Within PBEsol+DMFT, cubic BaFeO₃ is found to have a largest screened d-shell local moment in the paramagnetic phase of 3.812 μB and a max. instantaneous d moment of 3.967 μB.